Simulation summary

r2SCAN meta-GGA gives sodium zinc orthosilicate [#7] a density of 3.39 g/cm³, an energy above competing phases of -19 meV/atom and a cohesive energy of 4.80 eV/atom. As measured, it has a density of 3.4 g/cm³ (single crystal). Boltzmann equation in r²SCAN gives MgZnO2 [P3m1] a share of the lattice thermal conductivity that is tunnelling between modes at 300 K by the Boltzmann equation in r2SCAN of 0.00 %, a ratio of the lattice thermal conductivity in r2SCAN at 300 K in the best direction to that in the worst of 1.42, a lattice thermal conductivity in r2SCAN at 300 K in the worst direction of 36.08 W/(m K), a mean width of the phonons, as a share of their frequency, in r2SCAN at 300 K of 0.9 % and a mean lattice thermal conductivity at 300 K by the Boltzmann equation in r2SCAN of 46.24 W/(m K).